First-principles data

HSE06 hybrid DFT gives the Σ61 (650)[001] symmetric tilt grain boundary in diamond-cubic Si (remark: not checked against measurements; may depend on the cell's size) a grain boundary energy of 0.595 J/m².

DFT (PBEsol) gives the Σ57 (227)[1-10] symmetric tilt grain boundary in fcc Cu (remark: the same calculation in r2SCAN missed its lab check; a lower structure may exist) a grain boundary energy of 0.665 J/m².

r2SCAN meta-GGA gives the Σ29 (423)[11-2] symmetric tilt grain boundary in bcc Ta (remark: this method missed its lab check) a grain boundary energy of 1.345 J/m² and an excess volume per area of 0.11 Å.

DFT (PBEsol) predicts that the Σ29 (520)[001] symmetric tilt grain boundary in bcc W (remark: the same calculation in r2SCAN missed its lab check) has a grain boundary energy of 2.705 J/m².

r2SCAN meta-GGA gives the Σ31 (651)[-111] symmetric tilt grain boundary in fcc Rh (remark: this method missed its lab check) a grain boundary energy of 1.428 J/m² and an excess volume per area of 0.28 Å.

RPBE predicts that a (21$\bar{3}$1) twin boundary in MoP with the WC structure (remark: not checked against measurements) has a grain boundary energy of 1.418 J/m².

r2SCAN meta-GGA gives the Σ85 (11 7 0)[001] symmetric tilt grain boundary in bcc Mo (remark: this method missed its lab check) a grain boundary energy of 2.021 J/m² and an excess volume per area of 0.21 Å.

DFT (PBEsol) predicts that the Σ43 (335)[1-10] symmetric tilt grain boundary in fluorite CoSi2 (remark: not checked against measurements; may include another fault beside the boundary; a lower structure may exist; may depend on the cell's size) has a grain boundary energy of 1.052 J/m².

HSE06 hybrid DFT predicts that the Σ15 (5-12)[11-2] symmetric tilt grain boundary in diamond-cubic C (remark: not checked against measurements; a lower structure may exist) has a grain boundary energy of 4.605 J/m².

r2SCAN meta-GGA gives the Σ43 (335)[1-10] symmetric tilt grain boundary in fluorite NiSi2 (remark: not checked against measurements) a grain boundary energy of 0.865 J/m² and an excess volume per area of 0.36 Å.

DFT (PBEsol) predicts that the asymmetric 33.6° grain boundary (-2 -13 5)/(-3 -3 2) (Σ33) in fcc Ag (remark: not checked against measurements; sensitive to the k-points) has a grain boundary energy of 0.73 J/m².

r2SCAN meta-GGA gives the Σ9 (114)[1-10] symmetric tilt grain boundary in CsCl-type RuAl (remark: not checked against measurements) a grain boundary energy of 1.645 J/m² and an excess volume per area of 0.27 Å.

DFT (PBEsol) predicts that the Σ15 (5-12)[11-2] symmetric tilt grain boundary in bcc Fe (remark: the same calculation in r2SCAN missed its lab check; the boundary has opposed moments) has a grain boundary energy of 2.060 J/m².

RPBE predicts that the (22-41) twin boundary in WC-type TaN (remark: not checked against measurements) has a grain boundary energy of 2.682 J/m².

DFT (PBEsol) gives the Σ7 (0001) twist grain boundary in hcp Zr (remark: the same calculation in r2SCAN missed its lab check) a grain boundary energy of 0.289 J/m².

DFT (PBEsol) gives the Σ51 (551)[1-10] symmetric tilt grain boundary in rock-salt TiN (remark: not checked against measurements) a grain boundary energy of 2.190 J/m².

RPBE predicts that the asymmetric 40.5° grain boundary (5 -14 3)/(-5 -13 6) (Σ23) in CsCl-type IrAl (remark: not checked against measurements) has a grain boundary energy of 1.3 J/m².

r2SCAN meta-GGA predicts that the Σ3 (55-1)/(117)[1-10] asymmetric tilt grain boundary in rock-salt ZrN (remark: not checked against measurements; may include another fault beside the boundary; a lower structure may exist) has a grain boundary energy of 1.467 J/m² and an excess volume per area of 0.56 Å.

RPBE gives the Σ51 (551)[1-10] symmetric tilt grain boundary in CsCl-type NiAl (remark: not checked against measurements; may depend on the cell's size) a grain boundary energy of 1.090 J/m².

DFT (PBEsol) gives the asymmetric 21.8° tilt grain boundary about [0001], (5 -8 3 0)/(1 -1 0 0) in hcp Ru (remark: not checked against measurements) a grain boundary energy of 2.18 J/m².

DFT (PBEsol) gives the Σ3 (112)[1-10] symmetric tilt grain boundary in CsCl-type RhAl (remark: not checked against measurements) a grain boundary energy of 0.606 J/m².

RPBE predicts that the asymmetric 52.2° grain boundary (3 -4 0)/(2 -11 10) (Σ75) in fcc Al (remark: not checked against measurements) has a grain boundary energy of 0.48 J/m².

r2SCAN meta-GGA gives the (211) twin boundary in the monoclinic phase of HfO$_2$ (remark: not checked against measurements; may depend on the cell's size) a grain boundary energy of 1.622 J/m² and an excess volume per area of 0.12 Å.

RPBE gives the (30-31)[1-210] symmetric tilt grain boundary in AlB2-type TiB2 (remark: not checked against measurements) a grain boundary energy of 2.687 J/m².

DFT (PBEsol) gives the (332)[1$\bar{1}$0] symmetric tilt grain boundary in WSi$_2$ with the C11b structure (remark: not checked against measurements) a grain boundary energy of 1.902 J/m².

DFT (PBEsol) gives a (110) twin boundary in NiSi with the MnP structure (remark: not checked against measurements) a grain boundary energy of 0.600 J/m².

r2SCAN meta-GGA predicts that the Σ29 (423)[11-2] symmetric tilt grain boundary in bcc Nb (remark: this method missed its lab check) has a grain boundary energy of 1.09 J/m² and an excess volume per area of 0.10 Å.

r2SCAN meta-GGA predicts that the Σ83 (119)[1-10] symmetric tilt grain boundary in fcc Ir (remark: this method missed its lab check) has a grain boundary energy of 1.748 J/m² and an excess volume per area of 0.29 Å.

r2SCAN meta-GGA gives the Σ21 (4-21)[11-2] symmetric tilt grain boundary in fcc Au (remark: this method missed its lab check) a grain boundary energy of 0.375 J/m² and an excess volume per area of 0.32 Å.

RPBE gives the 80° (5 1 2)/(1 $\bar{1}$ $\bar{1}$0) asymmetric grain boundary in Os$_2$Al$_3$-type Ru$_2$Al$_3$ (remark: not checked against measurements) a grain boundary energy of 1.48 J/m².

HSE06 hybrid DFT gives the Σ3 (111)[1-10] symmetric tilt grain boundary in rock-salt MgO (remark: not checked against measurements) a grain boundary energy of 0.685 J/m².

r2SCAN meta-GGA predicts that the (311) twin boundary in rutile TiO2 (remark: not checked against measurements; may depend on the cell's size) has a grain boundary energy of 0.450 J/m² and an excess volume per area of 0.18 Å.